DFT-r2SCAN predicts that F₄PbSr (space group R3̄m, No. 166) has a mean atomic volume of 16.8 Å³/atom.

WC predicts that Au₃NaSe₄Zr (space group P4̄3m, No. 215) has a polycrystalline longitudinal sound velocity of 2.836 km s⁻¹, a shear sound speed (polycrystalline) of 1.185 km s⁻¹ and a Debye temperature derived from elastic moduli of 133.2 K.